Computed values

Mg4Hf4Sb3As (Amm2) was studied in optB88-vdW, where its mean density of states in a window of roughly ±0.4 eV centred on E_F equals 0.437 states/eV per atom.

TaNb2W4Mo (Pmmm) was studied in r2SCAN+SOC, where its mean density of states in a window of roughly ±0.4 eV centred on E_F equals 0.507 states/eV per atom.

Within AM05, Co2AuAgSn4 (C2/m) is found to have a mean density of states in a window of roughly ±0.4 eV centred on E_F of 0.639 states/eV per atom.

Within HSE06, P at the C position (P_C) (site 2 of 4) in Ti4Ta3NbC8 (C2/m) (dopant: P, 6.25%) is found to have a mean density of states in a window of roughly ±0.4 eV centred on E_F of 0.256 states/eV per atom.

RhCuAl2 (Cmme) was studied in r2SCAN, where its mean density of states in a window of roughly ±0.4 eV centred on E_F equals 0.108 states/eV per atom.

Zn substituting for Al (site 6 of 10) in Ag3Al5 (P3m1) (3.33% Zn) was studied in PBEsol (remark: doubtful: differences from other cells or methods may come from unequal k-meshes, smearings or other settings), where its mean density of states in a window of roughly ±0.4 eV centred on E_F equals 0.357 states/eV per atom.

Within PBEsol, Ba substituting for Sr (14-fold site) in Sr3Ag2 (R-3) (11.1% Ba) is found to have a mean density of states in a window of roughly ±0.4 eV centred on E_F of 0.782 states/eV per atom.

S at the O position (S_O) in Ba2ScIrO6 (Fm-3m) (1/18 substitution) was studied in r2SCAN, where its mean density of states in a window of roughly ±0.4 eV centred on E_F equals 0.272 states/eV per atom, its DOS spin polarization near E_F equals -69.01 %, its cell spin magnetic moment equals 5.999 μB and its maximum spin magnetic moment on a single atom equals 0.944 μB.

TiVC (I-4m2) was studied in r2SCAN, where its mean density of states in a window of roughly ±0.4 eV centred on E_F equals 0.576 states/eV per atom.

Within r2SCAN+D3(BJ)-ATM, a neutral Sc vacancy defect (Vac_Sc) in Sc3PdGa5 (P31m) (cell size N_atoms = 27) is found to have a mean density of states in a window of roughly ±0.4 eV centred on E_F of 0.332 states/eV per atom.

Within r2SCAN, Y substituting for Mo in MoP2 (Cmc21) (1 in 12) is found to have a mean density of states in a window of roughly ±0.4 eV centred on E_F of 0.236 states/eV per atom.

Sb substituting for Si in Ca3Co4Si4 (I-42m) (1 in 12) was studied in r2SCAN, where its mean density of states in a window of roughly ±0.4 eV centred on E_F equals 0.516 states/eV per atom.